| Formula | Symmetry | System | Method | Remark | Result |
|---|---|---|---|---|---|
| Bi2 S1 Y3 | P3̄m1, no. 164 | Fe-for-Bi substitution (Fe(Bi)), 1 out of 8 | r2SCAN+SOC | - | DOS within ~0.4 eV of EF 0.412 states/eV per atom |
| N4 Nb1 Ti4 | I4/m, no. 87 | (100) slab, 10.0 Å thin film | r2SCAN+rVV10 | - | workfunction 2.92 eV |
| Hf1 In2 Nb3 | P1, no. 1 | - | PBEsol | doubtful: it relaxed to a cell whose proportions differ from the given one's by over 8% | E_f -0.04 eV atom⁻¹ |
| Al3 Ga1 In2 Sb6 | Pmm2, no. 25 | Ge-for-Al substitution (Ge(Al)) (site 1 of 2), 1 out of 6 | r2SCAN | doubtful | substitution energy 1.29 eV |
| W2Se3Te | P2/m | sheet, 1 layer | HSE06+D3(BJ) | - | computed band gap Eg 1.88 eV |
| Mg1 Sn1 Te4 Tl2 | I4̄2m, no. 121 | - | r2SCAN | - | unit cell dimension a 8.659 angstrom; lattice constant c 7.207 angstrom |
| Cd4 S1 Se3 Te1 Zn1 | C2, no. 5 | - | PET-MAD-S 1.6 (machine-learned potential) | - | E_f -0.74 eV atom⁻¹ |
| Ag1 B1 Hg2 Se4 | I4̄, no. 82 | - | HSE12 | - | computed band gap Eg 0.91 eV |
| tantalum pentoxide (Ta₂O₅) | Cmmm, no. 65 | Se-for-O substitution (Se(O)) (site 3 of 3), 1 out of 30 | PBEsol | - | substitution energy 4.68 eV |
| Cd1 O6 Zn5 | Cm, no. 8 | neutral Zn vacancy defect (Vac(Zn)) (site 2 of 5), simulation box of 24 atoms | r2SCAN+rVV10 | - | M_tot per cell 1.961 μB; highest spin magnetic moment among all atomic sites 0.366 μB |
| Be2 Cu1 Ga1 Te4 | I4̄2m, no. 121 | Pd-for-Cu substitution (Pd(Cu)), 1 out of 4 | PBEsol | doubtful | M_tot per cell 0.194 μB; highest spin magnetic moment among all atomic sites 0.065 μB |
| Sr2HfTiO6 | C2/m | In substituting for Ti, 1 in 4 | WC | doubtful: it includes the strain energy of another functional's geometry | substitution energy 7.67 eV |
| Ca2 In8 Rh1 | P4/mmm, no. 123 | neutral In vacancy defect (Vac(In)) (site 1 of 3), 33 atoms per supercell, pure elements as reference | SOGGA | doubtful: it includes the strain energy of another functional's geometry | E_form 1.08 eV |
| C4 Ti2 V1 W1 | R3m, no. 160 | - | PBEsol | - | minimum optical phonon frequency ω_min at the Γ point (imaginary modes negative) 106.2 1/cm |
| Ag2 Co3 Ni1 Sb8 | Cm, no. 8 | - | PBEsol | - | DOS within ~0.4 eV of EF 0.540 states/eV per atom; mixing enthalpy with respect to R3̄m Co₂AgSb₄ and R3̄m Ni₂AgSb₄ 9.125 meV atom⁻¹ |
| N1 Sc2 Sn1 | R3̄m, no. 166 | (112̄0) slab, 6.5 Å thin film | PBEsol | - | DOS within ~0.2 eV of EF 0.686 states/eV per atom |
| AlInGa4Te3S3 | Cm | - | SCAN+rVV10 | - | atomic volume 26.0 Å^3/atom |
| Ge6 Ta2 Ti1 | C222, no. 21 | (001) slab, 20.2 Å thin film | r2SCAN | - | average nearest-neighbour interatomic distance 2.618 angstrom; vertical distance between the film's topmost and bottommost nuclei 18.39 angstrom; shortest interatomic distance 2.558 angstrom |
| rock salt zirconium nitride | - | Rh-for-Zr substitution (Rh(Zr)), 1 out of 16 | PBEsol | doubtful | substitution energy 4.89 eV |
| MgRhNiIn | F-43m | neutral H interstitial, 32-atom cell, from the pure elements | r2SCAN | - | E_form 0.30 eV |
| Al1 Bi1 O3 | Pcca, no. 54 | (001) slab, 9.8 Å thin film | r2SCAN | - | electron affinity (EA) 3.41 eV |
| Co5Se8 | F-43m | - | SevenNet-l3i5 (machine-learned potential) | - | longitudinal wave speed cL in a polycrystal 3.369 km/s; isotropic aggregate VS 1.571 km/s; θD from elastic constants 199.0 K |
| Ge1 S2 Sc3 | - | (001)-oriented slab, ≈11-Å-thick layer, film plane {110} in the underlying cubic frame, outermost Sc exchanged for Y | HSE06 | - | workfunction 2.09 eV |
| Hf2Se3Te | Pm | sheet, 1 layer | PBEsol | doubtful | workfunction 4.91 eV |
| YB2C | Pbam | - | PBEsol | - | DOS within ~0.4 eV of EF 0.205 states/eV per atom |
| Ba6Mo3WO18 | R3 | - | HSE06 | - | mixing enthalpy with respect to R3̄c Ba₃W₂O₉ and R3̄c Ba₃Mo₂O₉ -0.651 meV atom⁻¹ |
| As1 P1 Se2 Y4 | P2/m, no. 10 | neutral Y vacancy defect (Vac(Y)) (next to 1 As, 2 P and 3 Se), 32 atoms per supercell, pure elements as reference | r2SCAN+SOC | doubtful: it includes the strain energy of another functional's geometry | E_form 2.81 eV |
| red lead (Pb₃O₄) | Pbam, no. 55 | Ta-for-Pb substitution (Ta(Pb)) (site 1 of 2), 1 out of 12 | LDA | doubtful: it includes the strain energy of another functional's geometry | substitution energy -6.42 eV |
| In4GaP4Sb | Imm2 | (010) surface, 8.4 Å film | PBEsol | - | ionization potential 4.61 eV |
| ordered In₀.₈Al₀.₂P | I4̄m2, no. 119 | (100) slab, 4.1 Å thin film | LDA | - | ionization potential 5.43 eV |
| N1 Ni6 Pd2 | Fm3̄m, no. 225 | - | SevenNet-l3i5 (machine-learned potential) | - | bulk modulus 203 GPa |
| Fe1 Li1 Nb1 Sn1 | F4̄3m, no. 216 | - | SevenNet-l3i5+D3(BJ) (machine-learned potential) | - | atomic volume 14.8 Å^3/atom |